- Cs₂Zn₂AsP (space group C2/m): HSE06 average distance from P to its 3 nearest neighbors 2.387 Å, average distance from As to its 3 nearest neighbors 2.470 Å
- Ru₂Co intermetallic (space group P6₃/mmc): PBEsol frequency of the lowest Γ-point optical mode (negative values denote imaginary frequencies) 90.66 1/cm
- Al2InGaNSb3 (space group Amm2): HISS+SOC (remark: doubtful) electron effective mass m* 0.53 m0
- NaAlAsH (space group P63mc): PET-MAD-S 1.6 (machine-learned potential) mean atomic volume 18.7 A^3/atom